| Compound | Space group | Functional | Result |
|---|---|---|---|
| NaBaCuF6 | P312 | r2SCAN shifted to the HSE06 gap | n(0) 1.51; electronic part of the relative permittivity (εel) 2.28; refractive index at a wavelength of 589 nm 1.53; Δn(λ → ∞) 0.007; birefringence at 589 nm 0.008; constringence 28 |
| C11H14N2OS | P-1 | r2SCAN+rVV10 shifted to the HSE06 gap | n(0) 1.78; electronic part of the relative permittivity (εel) 3.16; refractive index at a wavelength of 589 nm 1.82; Δn(λ → ∞) 0.135; birefringence at 589 nm 0.148; constringence 24 |
| Na2TeCl6 | R-3 | r2SCAN shifted to the HSE06 gap+SOC | n(0) 2.01; electronic part of the relative permittivity (εel) 4.02; refractive index at a wavelength of 589 nm 2.12; Δn(λ → ∞) 0.023; birefringence at 589 nm 0.018; constringence 11 |
| RbNa3Be4Cl12 | R32 | r2SCAN+rVV10 shifted to the HSE06 gap | n(0) 1.56; electronic part of the relative permittivity (εel) 2.44; refractive index at a wavelength of 589 nm 1.58; Δn(λ → ∞) 0.057; birefringence at 589 nm 0.060; constringence 53 |
| NaTlUCl6 | P-31c | r2SCAN+U shifted to the HSE06 gap | n(0) 1.71; electronic part of the relative permittivity (εel) 2.94; refractive index at a wavelength of 589 nm 1.75; Δn(λ → ∞) 0.003; birefringence at 589 nm 0.003; constringence 30 |
| RbNaCu2I4 | I222 | r2SCAN+rVV10 shifted to the HSE06 gap | n(0) 1.92; electronic part of the relative permittivity (εel) 3.67; refractive index at a wavelength of 589 nm 1.98; Δn(λ → ∞) 0.064; birefringence at 589 nm 0.054; constringence 18 |
| BaZnGeO4 (barium zinc germanate) | P6_3 | r2SCAN shifted to the HSE06 gap | n(0) 1.75; electronic part of the relative permittivity (εel) 3.06; refractive index at a wavelength of 589 nm 1.77; Δn(λ → ∞) 0.019; birefringence at 589 nm 0.020; constringence 43 |
| Tl3Pm2TmSe6 | C2/m | r2SCAN+rVV10 shifted to the HSE06 gap | n(0) 2.74; electronic part of the relative permittivity (εel) 7.53; refractive index at a wavelength of 589 nm 3.02; Δn(λ → ∞) 0.068; birefringence at 589 nm 0.088; direct absorption onset at α = 1 μm⁻¹ 2.71 eV |